Within DFT (LDA), a rutile cell of 8 TiO2 formula units in which tin replaces 1 of the titanium atoms (P1 phase, epitaxially strained in the (101) plane to match MoO2) (remark: not checked against measurements; for one orientation of the dopants) is found to have a strain energy relative to the unstrained cell of 76.1 meV per formula unit, a mean in-plane stress (positive for tension) of 9.7 GPa, an in-plane strain ε_∥ applied via the basal lattice parameter (> 0 for tension) of 5.17 % and an imposed in-plane lattice strain via the c-axis length (+ = tensile) of -6.60 %.

Within r2SCAN+rVV10, the RP-type layered perovskite Sr2HfO4 (P42/ncm phase, (001) film, biaxial strain of +2%) (remark: not checked against measurements) is found to have a strain energy relative to the unstrained cell of 62.2 meV per formula unit and a mean in-plane stress (positive for tension) of 4.6 GPa.

Within DFT (LDA), perovskite NaTaO3 ((001) film at +3% biaxial strain, space group Cc) (remark: not checked against measurements) is found to have a strain energy relative to the unstrained cell of 96.4 meV per formula unit and a mean in-plane stress (positive for tension) of 7.7 GPa.

Within DFT (LDA), the rutile phase of TiO2 (P42/mnm structure, (001) layer retaining 25% of its full misfit strain on IrO2) (remark: not checked against measurements) is found to have a strain energy relative to the unstrained cell of 2.7 meV per formula unit, a mean in-plane stress (positive for tension) of -2.5 GPa and a biaxial epitaxial strain η (negative = compressive, positive = tensile) of -0.61 %.

perovskite SrTiO3 ((111) film clamped to the lattice of SrMoO3, space group P1) was studied in DFT (LDA) (remark: not checked against measurements; functionals give different space groups), where its strain energy relative to the unstrained cell equals 34.5 meV per formula unit, its mean in-plane stress (positive for tension) equals 5.7 GPa and its biaxial epitaxial strain η (negative = compressive, positive = tensile) equals 1.70 %.

a perovskite cell of 4 SrTiO3 units with 1 of its titanium atoms replaced by hafnium (P1 phase, epitaxially strained in the (110) plane to match SrRuO3) was studied in DFT (PBEsol) (remark: not checked against measurements; for one orientation of the dopants), where its strain energy relative to the unstrained cell equals 20.0 meV per formula unit, its mean in-plane stress (positive for tension) equals -3.7 GPa and its biaxial epitaxial strain η (negative = compressive, positive = tensile) equals -1.06 %.

Within DFT (LDA), rutile TiO2 with 2 Al_Ti and 1 V_O per 16-f.u. cell ((100) epilayer, -1% biaxial strain, most stable atomic arrangement identified, sp. gr. Cm) (remark: not checked against measurements; the rutile cell can't hold a distortion that may lower it) is found to have a strain energy relative to the unstrained cell of 5.8 meV per formula unit and a mean in-plane stress (positive for tension) of -3.2 GPa.

Within DFT (PBEsol), a rutile cell of 8 TiO2 formula units in which zirconium replaces 1 of the titanium atoms (P1 phase, epitaxially strained in the (110) plane to match SnO2) (remark: not checked against measurements; functionals give different space groups; for one orientation of the dopants) is found to have a strain energy relative to the unstrained cell of 201.4 meV per formula unit, a mean in-plane stress (positive for tension) of 13.5 GPa, an in-plane strain ε_∥ applied via the basal lattice parameter (> 0 for tension) of 2.90 % and an imposed in-plane lattice strain via the c-axis length (+ = tensile) of 7.74 %.

perovskite SrTiO3 with 1 La for Sr and 1 Al for Ti in 4 formula units (lowest arrangement found, (001) film at -3% biaxial strain, space group P2) was studied in DFT (LDA) (remark: not checked against measurements; for one orientation of the dopants), where its strain energy relative to the unstrained cell equals 87.9 meV per formula unit and its mean in-plane stress (positive for tension) equals -10.1 GPa.

perovskite BaZrO3 ((001) film at +2% biaxial strain, space group Fmmm) was studied in r2SCAN+rVV10 (remark: not checked against measurements), where its strain energy relative to the unstrained cell equals 62.1 meV per formula unit and its mean in-plane stress (positive for tension) equals 6.6 GPa.

Within DFT (LDA), rutile TiO2 with 2 Al_Ti and 1 V_O per 8-f.u. cell (epitaxial (100) film at a biaxial strain of -2%, most stable of the arrangements tested, P1 structure) (remark: not checked against measurements) is found to have a strain energy relative to the unstrained cell of 21.7 meV per formula unit and a mean in-plane stress (positive for tension) of -5.9 GPa.

Within r2SCAN+rVV10, the rutile phase of TiO2 ((100) film strained 50% of the way to the lattice of RuO2, space group Pnn2) (remark: not checked against measurements) is found to have a strain energy relative to the unstrained cell of 25.6 meV per formula unit, a mean in-plane stress (positive for tension) of 4.1 GPa, an in-plane strain ε_∥ applied via the basal lattice parameter (> 0 for tension) of -1.29 % and an imposed in-plane lattice strain via the c-axis length (+ = tensile) of 2.63 %.

rutile TiO2 with 2 Al_Ti and 1 V_O per 8-f.u. cell (lowest arrangement found, (101) film strained 50% of the way to the lattice of IrO2, space group P1) was studied in DFT (LDA) (remark: not checked against measurements), where its strain energy relative to the unstrained cell equals 0.8 meV per formula unit, its mean in-plane stress (positive for tension) equals 0.0 GPa, its in-plane strain ε_∥ applied via the basal lattice parameter (> 0 for tension) equals -0.71 % and its imposed in-plane lattice strain via the c-axis length (+ = tensile) equals 3.63 %.

perovskite KTaO3 ((001) film at -2% biaxial strain, space group P4mm) was studied in DFT (LDA) (remark: not checked against measurements), where its strain energy relative to the unstrained cell equals 84.2 meV per formula unit and its mean in-plane stress (positive for tension) equals -10.5 GPa.

Within DFT (LDA), rutile TiO2 with 2 Ga_Ti and 1 V_O per 8-f.u. cell (coherent epitaxial (110) film on IrO2, most stable of the arrangements tested, P1 structure) (remark: not checked against measurements; for one orientation of the dopants) is found to have a strain energy relative to the unstrained cell of 111.5 meV per formula unit, a mean in-plane stress (positive for tension) of 7.1 GPa, an in-plane strain ε_∥ applied via the basal lattice parameter (> 0 for tension) of -2.42 % and an imposed in-plane lattice strain via the c-axis length (+ = tensile) of 6.58 %.

rutile TiO2 with 2 Al_Ti and 1 V_O per 16-f.u. cell ((101) layer lattice-matched by strain to IrO2, lowest in energy of the arrangements tried, Cm space group) was studied in r2SCAN+rVV10 (remark: not checked against measurements; the rutile cell can't hold a distortion that may lower it; functionals give different space groups; for one orientation of the dopants), where its strain energy relative to the unstrained cell equals 6.0 meV per formula unit, its mean in-plane stress (positive for tension) equals -1.7 GPa, its in-plane strain ε_∥ applied via the basal lattice parameter (> 0 for tension) equals -2.07 % and its imposed in-plane lattice strain via the c-axis length (+ = tensile) equals 7.48 %.

Within r2SCAN+rVV10, SrSnO3 (perovskite) (P21/m phase, (001) film, biaxial strain of -1%) (remark: not checked against measurements) is found to have a strain energy relative to the unstrained cell of 11.8 meV per formula unit and a mean in-plane stress (positive for tension) of -2.9 GPa.

Within r2SCAN+rVV10, a rutile cell of 8 TiO2 formula units in which hafnium replaces 1 of the titanium atoms (strained (101) film, lattice-matched in plane to IrO2, P-1 structure) (remark: not checked against measurements; for one orientation of the dopants) is found to have a strain energy relative to the unstrained cell of 24.0 meV per formula unit, a mean in-plane stress (positive for tension) of -6.4 GPa, an in-plane strain ε_∥ applied via the basal lattice parameter (> 0 for tension) of -3.18 % and an imposed in-plane lattice strain via the c-axis length (+ = tensile) of 5.83 %.

a rutile cell of 8 TiO2 formula units in which tin replaces 1 of the titanium atoms (coherent (110) epilayer on SnO2 substrate, SG Cm) was studied in DFT (PBEsol) (remark: not checked against measurements), where its strain energy relative to the unstrained cell equals 216.1 meV per formula unit, its mean in-plane stress (positive for tension) equals 14.2 GPa, its in-plane strain ε_∥ applied via the basal lattice parameter (> 0 for tension) equals 3.17 % and its imposed in-plane lattice strain via the c-axis length (+ = tensile) equals 7.99 %.

Within r2SCAN+rVV10, the RP-type layered perovskite Ba2ZrO4 (I4/mmm phase, (001) film, biaxial strain of 0%) (remark: not checked against measurements; functionals give different space groups) is found to have a strain energy relative to the unstrained cell of 0.0 meV per formula unit and a mean in-plane stress (positive for tension) of 0.0 GPa.

MgO in the rock-salt structure with Be occupying 2 of the 16 Mg sites in the cell (single SQS, (111) film coherently strained to NbN, space group P1) was studied in DFT (LDA) (remark: not checked against measurements), where its strain energy relative to the unstrained cell equals 99.3 meV per formula unit, its mean in-plane stress (positive for tension) equals 15.2 GPa and its biaxial epitaxial strain η (negative = compressive, positive = tensile) equals 5.32 %.

Within r2SCAN+rVV10, SrZrO3 (perovskite) ((110)-oriented film under -2% biaxial strain, Pnma phase) (remark: not checked against measurements) is found to have a strain energy relative to the unstrained cell of 44.3 meV per formula unit and a mean in-plane stress (positive for tension) of -5.9 GPa.

rutile TiO2 with 1 Mg_Ti and 1 V_O per 8-f.u. cell (coherent epitaxial (101) film on SnO2, most stable of the arrangements tested, P1 structure) was studied in r2SCAN+rVV10 (remark: not checked against measurements; for one orientation of the dopants), where its strain energy relative to the unstrained cell equals 81.1 meV per formula unit, its mean in-plane stress (positive for tension) equals 9.0 GPa, its in-plane strain ε_∥ applied via the basal lattice parameter (> 0 for tension) equals 3.23 % and its imposed in-plane lattice strain via the c-axis length (+ = tensile) equals 7.34 %.

Within r2SCAN+rVV10, perovskite SrHfO3 ((001) film at -3% biaxial strain, space group I4/mcm) (remark: not checked against measurements) is found to have a strain energy relative to the unstrained cell of 111.3 meV per formula unit and a mean in-plane stress (positive for tension) of -8.2 GPa.